transition-state theory on r2SCAN+rVV10 gives the reaction MoO2Cl2 → MoO2Cl* + Cl* at a full inhibitor layer of aniline (bound by aniline → C6H6N* + ½ H2; 3.9 per nm²) on bare cubic TaN(100), distorted (1.54 nm² cell, gas at 10 Pa) (remark: not checked against measurements; a surface atom is drawn up, over an unknown barrier; from a constrained structure, not a true saddle; its electronic state is in doubt; the adsorbed precursor is ionized, so this holds only at about one per cell; the ideal slab's distortion is peculiar to this cell; the top may be a constrained point on the way into the layer; with estimated vibrations) a log10(A / s⁻¹) for the reaction from the adsorbed state at 400 °C of 12.2 and a lg(k/s⁻¹) for the reaction starting from the adsorbed state, 400 °C of 6.3.